## InGaZnO4 in a low-density amorphous state at 5.53 g/cm³, Ga atom (bonded to 4 O; 2.61 Å from the defect) at an O vacancy (charge +2; the missing O was bonded to 1 In, 1 Ga and 1 Zn; nearest metals Ga at 2.0 Å, Zn at 2.1 Å, In at 2.3 Å, Ga at 2.6 Å and Ga at 3.3 Å)
LAK on r2SCAN geometries results
remark: such values missed their lab check; a learned potential made the glass; includes a lasting rearrangement of the glass
C_Q(⁷¹Ga): 15.5 MHz